DFT results

| compound | symmetry | method | result |
|---|---|---|---|
| Al3InPAsSb2 | Amm2 | PBEsol | incompressibility 61 GPa |
| CaLa2Mg | P4/mmm | HSE06 | electronic DOS in a window of about ±0.2 eV centered on the Fermi energy 0.660 states/eV per atom; ⟨vF⟩ 3.150 10⁵ m/s |